Computed values

With r2SCAN meta-GGA, we obtain for O as an interstitial at the interface of Y3Si5(0001) on Si(111) (1.3×10¹⁴ per cm²) (remark: another sort of site lies lower; an idealized interface; this method failed its lab check) an electron barrier of 0.19 eV and a hole barrier of 0.59 eV.
Calculations on a Tm contact to 3C-SiC (110) with r²SCAN with HSE06 band edges (remark: this method failed its lab check; 4f levels left out) yield an electron barrier of 0.59 eV and a hole barrier of 1.63 eV.
Calculations on the β-gallia-type Ga2O3 (100)–Zn (0001) interface with r²SCAN+rVV10 with HSE06 band edges yield an electron barrier of 0.38 eV.
With r²SCAN+rVV10 with HSE06 band edges, we obtain for MoSi2N4 monolayer contacted by CuZn (110) (remark: this method failed a lab check: a barrier's change between two contacts, against spectra) an electron barrier of 0.864 eV and a hole barrier of 1.513 eV.
Calculations on the Si–amorphous Mg0.8Ta0.2O1.3 interface with r²SCAN with hybrid band edges (remark: a learned potential made the glass; this method failed its lab check) yield an electron barrier of 1.52 eV and a hole barrier of 3.501 eV.
Calculations on Re2P on InAlP2(001) with r²SCAN with HSE06 band edges (remark: this method failed its lab check) yield an electron barrier of 1.08 eV and a hole barrier of 1.15 eV.
Calculations on a Sc5Sn3 contact to diamond (110) with r²SCAN with HSE06 band edges (remark: this method failed its lab check) yield an electron barrier of 4.03 eV and a hole barrier of 1.27 eV.
Calculations on trigonal PtSe2 (0001) on cubic ZnS (111)A with r²SCAN+rVV10 with HSE06 band edges (remark: this method failed a lab check: a barrier's change between two metals on one substrate) yield an electron barrier of 2.71 eV and a hole barrier of 0.69 eV.
Calculations on an Er2Pt contact to SiGe (110) with r²SCAN with HSE06 band edges (remark: this method failed its lab check; 4f levels left out) yield an electron barrier of 0.67 eV and a hole barrier of 0.37 eV.
Calculations on cubic Rh2P (111) on orthorhombic Ag2GeS3 (010) with r²SCAN+rVV10 with HSE06 band edges (remark: this method failed a lab check: a barrier's change between two metals on one substrate) yield an electron barrier of 0.61 eV and a hole barrier of 1.01 eV.
Calculations on a Pt contact to BP (110) with r²SCAN with HSE06 band edges (remark: this method failed a lab check: a barrier's change between two contacts on one III–V crystal; this method failed a lab check: a barrier's change between two nitrides or other such compounds on Si or Ge) yield an electron barrier of 1.24 eV and a hole barrier of 0.70 eV.
With r²SCAN+rVV10 with HSE06 band edges, we obtain for Pm-3n Nb3Au(110) on P-4m2 InGaAs2(100) [zincblende (110)] (remark: this method failed a lab check: a barrier's change between two metals on one substrate) an electron barrier of 0.12 eV and a hole barrier of 0.44 eV.
Calculations on a FePt3 contact to 3C-SiC (001) with r²SCAN with HSE06 band edges (remark: this method failed its lab check) yield an electron barrier of 0.75 eV and a hole barrier of 1.47 eV.
Calculations on cubic HoAs (100) on orthorhombic TaVO5 (100) with r²SCAN+rVV10 with HSE06 band edges (remark: this method failed a lab check: a barrier's change between two metals on one substrate; 4f levels left out) yield an electron barrier of 0.02 eV and a hole barrier of 3.47 eV.
Calculations on amorphous Nb2Sr2O7 on 4H-SiC with r²SCAN with hybrid band edges (remark: a learned potential made the glass; this method failed a lab check: barrier for electrons) yield an electron barrier of -0.197 eV.
Calculations on cubic ThRh3 (110) on cubic C (110) with r²SCAN+rVV10 with HSE06 band edges (remark: this method failed a lab check: a barrier's change between two metals on one substrate) yield an electron barrier of 4.32 eV and a hole barrier of 0.98 eV.
Calculations on orthorhombic W2C (010) on monoclinic Te2O5 (001) with r²SCAN+rVV10 with HSE06 band edges (remark: this method failed a lab check: a barrier's change between two metals on one substrate) yield an electron barrier of 1.04 eV and a hole barrier of 2.29 eV.
With r²SCAN with HSE06 band edges, we obtain for ZrGa2 on SiGe(001) (remark: this method failed its lab check) an electron barrier of 0.32 eV and a hole barrier of 0.71 eV.
Calculations on a Hf2Ni contact to AlGaN2 (000-1) with r²SCAN with HSE06 band edges (remark: this method failed its lab check) yield an electron barrier of 0.93 eV and a hole barrier of 3.26 eV.
Calculations on YTe on 4H-SiC(0001) with r²SCAN with HSE06 band edges (remark: this method failed its lab check) yield an electron barrier of 0.67 eV and a hole barrier of 2.47 eV.
Calculations on hexagonal ZrNi3 (10-11) on cubic BAs (110) with r²SCAN+rVV10 with HSE06 band edges (remark: this method failed a lab check: a barrier's change between two metals on one substrate) yield an electron barrier of 1.28 eV and a hole barrier of 0.47 eV.
With r²SCAN+rVV10 with HSE06 band edges, we obtain for the SrO-terminated SrTiO3 (001)–Pt (111) interface an electron barrier of 1.96 eV.
With r²SCAN+rVV10 with HSE06 band edges, we obtain for the baddeleyite-type ZrO2 (001)–Na (110) interface an electron barrier of 0.60 eV.
Calculations on an Os contact to AlAs (001) with r²SCAN with HSE06 band edges (remark: this method failed a lab check: a barrier's change between two contacts on one III–V crystal; this method failed a lab check: a barrier's change between two nitrides or other such compounds on Si or Ge) yield an electron barrier of 1.11 eV and a hole barrier of 0.88 eV.